r²SCAN gives Mg₂CoH₇ in Fm-3m a volume of 6.5 Å³ per atom.